| Crystal | Case | Method | Remark | Oxygen-17 isotropic hyperfine coupling (HFC) [MHz] | ¹⁷O hyperfine principal value (smallest in magnitude) [MHz] | Principal ¹⁷O hyperfine coupling constant of intermediate magnitude [MHz] | Principal ¹⁷O hyperfine coupling constant of largest magnitude [MHz] |
|---|---|---|---|---|---|---|---|
| amorphous InGaZnO4 of low density (5.53 g/cm³) | O atom (neighbours Ga at 1.84 Å (which has 3 O), Ga at 1.84 Å (4 O), Zn at 2.04 Å (5 O); 2.45 Å from the defect) at an O vacancy with one H 2.3 Å away (charge 0; as H on metal; the missing O was bonded to 1 Ga and 2 Zn; the metals nearest to the vacant site are Ga at 1.6 Å, Zn at 2.0 Å, Zn at 2.7 Å, Ga at 3.0 Å and Ga at 3.7 Å) | r²SCAN | not checked against measurements; a learned potential made the glass; the structure isn't a minimum in HSE06; it may ionize in a larger cell; this form is never the stable one in HSE06 | -40.3 | -31.2 | -31.6 | -58.2 |